DFT results

TaWS3Se, sheet, +1% uniaxial strain in its plane, at right angles to a shortest lattice vector; r2SCAN+rVV10; computed band gap: 0.00 eV
CN4Nb3Ti2 (No. 71), (010) plane strained biaxially by +2.4%; DFT (PBEsol); a: 3.121 Å; b lattice parameter: 4.274 Å; lattice parameter c: 15.77 Å; density: 6.986 g cm⁻³; avg. NN distance rNN: 2.141 Å; min. N–1NN distance: 2.140 Å
GaIn2N3 (No. 8), +2.4% [001] uniaxial strain, lateral dimensions fixed; GFN1-xTB (tight binding); strain energy per atom: 3.567 meV atom⁻¹; uniaxial stress (tension positive): 2.980 GPa
C (carbon), ultrathin sheet, biaxially strained in plane by +1.6%; GFN1-xTB (tight binding); lowest q = 0 optical phonon frequency ν_opt (minus sign if imaginary): 783.5 cm⁻¹
C2SiSn2 (No. 160); PET-MAD-S 1.6 (machine-learned potential); lowest q = 0 optical phonon frequency ν_opt (minus sign if imaginary): -154.8 cm⁻¹
KScFe2O4 (P4/mmm); r2SCAN meta-GGA; magnetization M: 0.89 μB per atom
GeNbSi3W (No. 8); DFT (PBEsol); volume: 14.3 A^3/atom
LaYO3 (lanthanum yttriate) (No. 156); HSE06@PBE; computed band gap: 5.84 eV
HfN4Zr3 (No. 12), +2.4% [010] uniaxial strain, lateral dimensions fixed; rev-vdW-DF2; density of states within about 0.2 eV of the Fermi energy: 0.322 states/eV per atom
α-quartz silicon(IV) oxide (No. 154), (0001) plane strained biaxially by -3%; DFT (PBEsol); lowest q = 0 optical phonon frequency ν_opt (minus sign if imaginary): 133.1 cm⁻¹; mean clamped-ion dielectric constant: 2.562 [experiment: unstrained SiO2 (α-quartz, P3121): electronic permittivity 2.4]
GeO6SnZn2 (No. 146); DFT (PBE); computed band gap: 1.65 eV
Se3TaTeW (No. 156), (0001) plane strained biaxially by -1.2%; rev-vdW-DF2; a: 3.392 Å; lattice parameter c: 13.26 Å; density: 9.165 g cm⁻³; avg. NN distance rNN: 2.602 Å; min. Se–1NN distance: 2.553 Å; largest Se–ligand distance in the first coordination shell: 2.596 Å
LaLiO6Sn2 (No. 225); WC; computed min. direct gap: 1.299 eV
KCaF3 (Pm-3m); PET-OMAD-S (machine-learned potential); volume: 17.1 A^3/atom
AlGa7N8 (No. 156); GFN1-xTB (tight binding); volume: 12.9 A^3/atom
AlBi2O6Sc (No. 123); HSEsol; computed band gap: 1.94 eV
HgSe2Zn (No. 156); DFT (PBEsol); density: 6.881 g cm⁻³; avg. NN distance rNN: 2.503 Å; a: 4.145 Å; lattice parameter c: 6.876 Å; avg. NN distance at the Hg site (4 neighbors): 2.627 Å
BaO6PbSn2 (No. 123), (001) plane strained biaxially by +0.8%; DFT (PBE); lattice strain perpendicular to the (001) planes: -0.502 %
CoNi3Cu2Sn2 (Pm), +2.4% biaxial strain in the (010) plane; MACE-MPA-0 (machine-learned potential); strain energy per atom: 10.23 meV atom⁻¹; mean in-plane stress (negative in compression): 4.791 GPa
TiO2 (Fd-3m); DFT (PBE); a: 8.404 Å; density: 1.788 g cm⁻³; avg. NN distance rNN: 1.820 Å; min. Ti–1NN distance: 1.820 Å; largest Ti–ligand distance in the first coordination shell: 1.820 Å [experiment: TiO2 (rutile, P42/mnm): density 4245 kg/m³ (calculated from lattice parameters)]
BInP2 (No. 160), at the lattice parameters of GaBP2; MACE-MPA-0 (machine-learned potential); lowest q = 0 optical phonon frequency ν_opt (minus sign if imaginary): 29.67 cm⁻¹
Fe2CoPd (Pmmm), -1.5% biaxial strain in the (010) plane; DFT (PBEsol); a: 2.673 Å; b lattice parameter: 5.793 Å; lattice parameter c: 9.355 Å; density: 9.529 g cm⁻³; avg. NN distance rNN: 2.441 Å; min. Co–1NN distance: 2.441 Å
C3Ta2Zr (No. 164); r2SCAN meta-GGA; E_f: -0.87 eV/atom
cubic cesium trichlorogermanate (No. 221); RPBE; second-order elastic constant C44: 10.97 GPa; polycrystalline Poisson's ratio ν (Hill average): 0.262; polycrystalline longitudinal sound velocity: 3.478 km s⁻¹; S-wave velocity of the polycrystalline material: 1.974 km s⁻¹; Debye temperature derived from elastic moduli: 204.8 K